monoclinic Al2In2PAs3 [#12], +1.2% biaxial strain in the (001) plane
functional: GGA-PBEsol
volume: 20.0 Å^3/atom

orthorhombic distrontium cuprate [#71], +2% biaxial strain in the (010) plane, other dimensions held
functional: PET-OMAD-S (machine-learned potential)
strain energy: 8.075 meV atom⁻¹
avg. in-plane stress (+ = tension): 4.296 GPa

tetragonal Pd3Ag [#139]
functional: HISS
volume: 15.6 Å^3/atom

triclinic FrRuCl2F4 [#2]
functional: HSE06
remark: not the ground state
computed VBM–CBM gap: 2.45 eV